First-principles data

## Cr₄C₃N(40-41) surface (space group P-6m2), spin-unpolarized
DFT-r2SCAN results
γ_surf: 3.51 J m⁻²

## Ti₇O₁₁ (space group C2/m)
DFT-r2SCAN results
ρ_calc: 4.46 g/cm^3
formation energy with respect to competing phases: 17 meV/atom
atomisation energy per atom: 6.74 eV atom⁻¹
DOS at the Fermi level: 0.32 per eV per atom

## Zr₇S₈ (space group Fm-3m)
DFT-r2SCAN results
E_form: -1.70 eV atom⁻¹

## BaSe₂ (space group C2/c)
TASK results
calculated E_g,dir^TASK − E_g,fund^TASK: 0.09 eV

## Ta₂WC₃ (space group P6₃/mmc), spin-orbit: if heavy
Eliashberg theory (on r2SCAN's linear response, with PBEsol's spin-orbit correction) results
ξ_clean (r²SCAN, incl. spin-orbit coupling correction, if any): 98 nm
r2SCAN Fermi-surface spread of the superconducting gap Δ_k, including any spin-orbit correction: 52 %
product λ⟨ω²⟩ of EPC constant and mean square phonon frequency in r2SCAN, with any SOC correction: 926 meV²

## Cs2WOF6 (space group Cm)
DFT-HSE06 results
calculated bandgap: 6.72 eV

## RbPrSe₄ (space group I4/mcm)
DFT-HSE06 results
remark: 4f levels left out
calculated bandgap: 1.37 eV

## ScSbSe3 (space group R3m)
r2SCAN+rVV10 results
lattice contribution to the thermal conductivity at 300 K, maximized over direction (Boltzmann equation, r2SCAN functional): 3.93 W/(m·K)

## Cu2In3Sn (space group Fmm2)
DFT-PBEsol results
ρ_calc: 8.46 g/cm^3
formation energy with respect to competing phases: 15 meV/atom
DOS at the Fermi level: 0.31 per eV per atom

## LiMg2InSb4 (space group Pc)
r2SCANh results
E_form: -0.36 eV atom⁻¹

## Li7I6Br (space group R3)
DFT-r2SCAN results
calculated bandgap: 5.02 eV

## BaMg5As4 (space group P-3m1)
DFT-HSE06 results
calculated bandgap: 1.37 eV

## SrSn₂Bi (space group P4/mmm)
DFT-r2SCAN results
rigidity modulus: 17 GPa
modulus of elasticity: 44 GPa

## TbNbO₄(310) surface (space group I4₁/amd)
DFT-r2SCAN results
γ_surf: 0.81 J m⁻²

## La2Be2SiO7 (space group C2/c)
DFT-HSE06 results
calculated bandgap: 5.93 eV

## NaZnAlS3 (space group Pmn21)
DFT-r2SCAN results
clamped-ion dielectric permittivity ε(∞): 4.30
lowest Γ-point optical vibrational wavenumber: 49 cm-1
highest Γ-point phonon frequency including LO–TO splitting: 523 cm-1

## ordered Cd₀.₅Zn₀.₅Sb (space group P2₁2₁2₁)
r2SCAN+rVV10 results
volume: 26.4 Å^3/atom

## Ca₃PbSe₄ (space group Pm-3m)
r2SCAN+rVV10 results
volume: 26.7 Å^3/atom

## famatinite Ga₀.₇₅Al₀.₂₅As
r2SCAN+rVV10 results
volume: 22.6 Å^3/atom

## V₂Mo₃(10-11) surface (space group R-3m)
DFT-r2SCAN results
γ_surf: 3.40 J m⁻²

## K₄Mg₂TiNiAs₄ (space group I222)
DFT-r2SCAN results
bulk modulus: 31 GPa

## Li₂Zr₂Rh₂TlSb (space group P-4m2)
DFT-r2SCAN results
bulk modulus: 131 GPa

## TlAgZn₂As₂Se₆ (space group I222)
DFT-r2SCAN results
calculated bandgap: 1.37 eV

## Ac3NbO7 (space group Cmm2)
DFT-r2SCAN results
ρ_calc: 7.99 g/cm^3
formation energy with respect to competing phases: 27 meV/atom
atomisation energy per atom: 6.85 eV atom⁻¹

## ZrSiTe (space group P4/nmm)
rev-vdW-DF2 results
magnetization M: 0.00 μB/atom

## LuS₂ (space group P-1)
DFT-r2SCAN results
ρ_calc: 5.95 g/cm^3
atomisation energy per atom: 5.31 eV atom⁻¹

## DyMnNi₄ (space group F-43m), double counting: fixed, bands: r2scan, kelvin: 600
r2SCAN+DMFT at 600 K with a fixed double counting, paramagnetic, with an assumed rate for phonons results
remark: with mostly assumed scattering
ρ_DMFT(600 K): 75 μΩ-cm
S (DMFT, 600 K): 21 μV K⁻¹

## Cu2ZnPtO4 (space group Cmmm)
r2SCAN+U results
bulk modulus: 168 GPa

## BaAu₂SnTe₄ (space group I222)
DFT-r2SCAN results
volume: 35.6 Å^3/atom

## TaMoB₂ (space group Amm2), spin-orbit: if heavy
Ziman's formula (on r2SCAN's electron-phonon coupling, with PBEsol's spin-orbit correction) results
(1/ρ)(dρ/dT) of the phonon-limited resistivity at 300 K in r2SCAN with any SOC correction: 0.430 % per K

## Sc₃Hf₂TaB₁₂(30-34) surface (space group P6/mmm)
DFT-r2SCAN results
γ_surf: 3.09 J m⁻²

## MgHfAgB₃ (space group P-3m1)
DFT-r2SCAN results
E_form: -0.57 eV atom⁻¹